crystal, case, method, remark, result
V_O + F near the interface of a-HfO2 on a-InGa3Zn2O8, "d_int = 0.7 Å (in a-InGa3Zn2O8, from interface #1)", HSE06 hybrid DFT, one site in one model, "integrated spin density in charge state +1 0.00 Bohr magnetons; shortest bond length of the F atom, to Ga, charge state +1 1.922 Å; net atomic charge on the F atom from IAO population analysis, charge state +1 -0.59 e"
N-vacancy defect near the interface between Al2O3 and Al0.25Ga0.75N(0001), "6.1 Å inside Al0.25Ga0.75N from its N-polar (000-1) interface with Al2O3 (interface 2), bonded to 1 Al and 3 Ga", HSE06 hybrid DFT, one site in one model, integrated spin density in charge state -1 0.00 Bohr magnetons; shortest Al-Ga distance across the vacancy in charge state -1 2.68 Å
single oxygen vacancy co-decorated with H and F near the amorphous SiO2/amorphous InGaZnO4 heterointerface, "d_int = 1.3 Å (in a-InGaZnO4, from interface #1)", HSE06 hybrid DFT, one site in one model, integrated spin density in charge state +2 0.00 Bohr magnetons
interstitial H near the interface of amorphous Al2O3 on bixbyite In2O3(001), "4.9 Å into the amorphous Al2O3 from interface 2, bonded to 1 O at charge +1, bonded to 2 Al at charge -1", HSE06 hybrid DFT, one site in one model, "integrated spin density in charge state +1 0.00 Bohr magnetons; shortest bond length of the H atom, to O, charge state +1 0.961 Å; net atomic charge on the H atom from IAO population analysis, charge state +1 0.40 e"
Si dangling bond (backed by three Si) with added Cl near the interface of nitrided SiO2 on Si(001), 1.4 Å from interface 1 on the Si side, HSE06 hybrid DFT, one site in one model, "integrated spin density in charge state 0 0.00 Bohr magnetons; shortest bond length of the Cl atom, to Si, charge state 0 2.064 Å; net atomic charge on the Cl atom from IAO population analysis, charge state 0 -0.27 e"
In substitutional at the S site of freestanding single-layer 2H-WS2, -, HSE06 hybrid DFT, "such sites, shapes and spins missed their lab check", net spin polarization N_↑ − N_↓ in the -1 charge state 2 Bohr magnetons; shortest In–W interatomic distance at charge -1 3.27 Å; Bader charge on In (q = -1) 0.46 e
an O vacancy with added SH near the interface of amorphous Al2O3 on amorphous InGaZnO4, 0.6 Å into the amorphous Al2O3 from interface 1, HSE06 hybrid DFT, one site in one model; the passivant doesn't stay bonded at the defect, integrated spin density in charge state +1 0.00 Bohr magnetons
N vacancy close to the interface between SiO2 and the underlying Si3N4, "at a depth of 4.6 Å in amorphous Si3N4 from interface 1, 3-fold coordinated by Si", HSE06 hybrid DFT, one site in one model, "integrated spin density in charge state +2 1 Bohr magnetons; minimum silicon–silicon separation across the vacancy in the +2 charge state 2.91 Å; peak single-atom spin from Hirshfeld population analysis, on Si, in the +2 charge state 0.33 Bohr magnetons"
O on an outer site of N in free-standing monolayer MoSi2N4, -, HSE06 hybrid DFT, "a carrier spreads over the cell; such sites, shapes and spins missed their lab check", net spin polarization N_↑ − N_↓ in the 0 charge state 1 Bohr magnetons; shortest O–Si interatomic distance at charge 0 1.80 Å; Bader charge on O (q = 0) -1.70 e
Sn on Bi's site in free-standing monolayer BiOCl, -, HSE06 hybrid DFT, "such sites, shapes and spins missed their lab check", net spin polarization N_↑ − N_↓ in the -1 charge state 0.0 Bohr magnetons; shortest Sn–O interatomic distance at charge -1 2.36 Å; Bader charge on Sn (q = -1) 1.47 e
In adatom on free-standing monolayer InSe, -, HSE06 hybrid DFT, "a carrier spreads over the cell; such sites, shapes and spins missed their lab check", net spin polarization N_↑ − N_↓ in the 0 charge state 1 Bohr magnetons
missing O atom near the interface of a Si4O5N2 film on Si(001), "at a depth of 3.4 Å in amorphous Si4O5N2 from interface 2, 2-fold coordinated by Si", HSE06 hybrid DFT, one site in one model, integrated spin density in charge state +2 0.00 Bohr magnetons; minimum silicon–silicon separation across the vacancy in the +2 charge state 5.22 Å
an O vacancy near the interface of orthorhombic Hf0.5Zr0.5O2(100) on amorphous SiO2, "1.9 Å into the amorphous SiO2 from interface 1, at a site bonded to 2 Si", HSE06 hybrid DFT, one site in one model; the defect moves or rebonds away from this site, integrated spin density in charge state +2 0.00 Bohr magnetons; minimum silicon–silicon separation across the vacancy in the +2 charge state 4.44 Å
threefold-coordinated Si atom (Si_3≡Si•) near the interface of Hf0.5Zr0.5O2/SiO2 on Si(001), "0.6 Å beneath the top (001) surface of Si in contact with SiO2, interface 1", HSE06 hybrid DFT, one site in one model, "integrated spin density in charge state 0 1 Bohr magnetons; d(Si–Si), shortest bond of the Si atom, q = 0 2.348 Å; net atomic charge on the Si atom from IAO population analysis, charge state 0 -0.04 e; peak single-atom spin from Hirshfeld population analysis, on Si, in the 0 charge state 0.59 Bohr magnetons"
V_O + 2 H near the a-Al2O3/a-InGaZn4O7 interface, "d_int = 0.7 Å (in a-Al2O3, from interface #1)", HSE06 hybrid DFT, one site in one model, integrated spin density in charge state +2 0.00 Bohr magnetons
O vacancy in the near-interface region of crystalline monoclinic HfO2(001) on amorphous SiO2, "mixed Hf/Si coordination (1 Hf, 1 Si), 0.6 Å inside a-SiO2 from interface 1", HSE06 hybrid DFT, one site in one model, integrated spin density in charge state +2 0.00 Bohr magnetons; shortest Si-Hf distance across the vacancy in charge state +2 4.31 Å
O dangling bond (back-bonded to two Al atoms) with added H near the amorphous Al2O3/monolayer MoS2 interface, "d_int = 2.0 Å (in a-Al2O3, from interface #2)", HSE06+D3(BJ), one site in one model, integrated spin density in charge state 0 0.00 Bohr magnetons
S-substitutional N in freestanding ML 1T-ZrS2, -, HSE06 hybrid DFT, "a carrier spreads over the cell; such sites, shapes and spins missed their lab check", net spin polarization N_↑ − N_↓ in the 0 charge state 1 Bohr magnetons; shortest N–Zr interatomic distance at charge 0 2.04 Å; Bader charge on N (q = 0) -1.59 e
"Cl_Se point defect in 1L Janus WSSe (2H), free-standing", -, HSE06 hybrid DFT, "such sites, shapes and spins missed their lab check", net spin polarization N_↑ − N_↓ in the +1 charge state 0.0 Bohr magnetons; shortest Cl–W interatomic distance at charge +1 2.44 Å; Bader charge on Cl (q = +1) -0.57 e; net spin polarization N_↑ − N_↓ in the 0 charge state 1 Bohr magnetons; shortest Cl–W interatomic distance at charge 0 2.47 Å; Bader charge on Cl (q = 0) -0.59 e
adsorbed Cl adatom on a free-standing single puckered layer of GeS, -, HSE06 hybrid DFT, "such sites, shapes and spins missed their lab check", "net spin polarization N_↑ − N_↓ in the +1 charge state 0.0 Bohr magnetons; shortest Cl–Ge interatomic distance at charge +1 2.13 Å; vertical distance of Cl above the outermost atomic plane, charge +1 1.59 Å; Bader charge on Cl (q = +1) -0.51 e; net spin polarization N_↑ − N_↓ in the 0 charge state 1 Bohr magnetons; shortest Cl–Ge interatomic distance at charge 0 2.25 Å"
an extra Al atom in amorphous SiOₓ with x = 1.5, "charge +2, mean over cells' lowest sites", r2SCAN meta-GGA, the glass is a bond-switching model; charge or spin leaves the guest in some cells, net spin moment 1 Bohr magnetons
O-vacancy defect near the interface of an amorphous ZrO2 film on amorphous SiO2, "at a depth of 3.1 Å in amorphous SiO2 from interface 1, 2-fold coordinated by Si", HSE06 hybrid DFT, one site in one model, integrated spin density in charge state 0 0.00 Bohr magnetons; minimum silicon–silicon separation across the vacancy in the 0 charge state 2.58 Å
interstitial hydrogen close to the interface of a HfO2/SiO2 bilayer on (001)-oriented Si0.75Ge0.25 biaxially strained to the Si lattice constant, "1.6 Å into the amorphous SiO2 from interface 1, the upper (001) face of Si0.75Ge0.25 against SiO2, bonded to 1 O at charge +1, bonded to 1 Si at charge -1", HSE06 hybrid DFT, one site in one model; its depth differs with its charge, "integrated spin density in charge state +1 0.00 Bohr magnetons; shortest bond length of the H atom, to O, charge state +1 0.972 Å; net atomic charge on the H atom from IAO population analysis, charge state +1 0.45 e"
an N dangling bond (backed by two Si and one Ga) near the interface of Si3N4 on the polar faces of Al0.25Ga0.75N, "1.4 Å into the amorphous Si3N4 from interface 1, the metal face, (0001), of Al0.25Ga0.75N against Si3N4", HSE06 hybrid DFT, one site in one model, "integrated spin density in charge state 0 1 Bohr magnetons; shortest bond length of the N atom, to Si, charge state 0 1.774 Å; net atomic charge on the N atom from IAO population analysis, charge state 0 -0.69 e; peak single-atom spin from Hirshfeld population analysis, on N, in the 0 charge state 0.65 Bohr magnetons"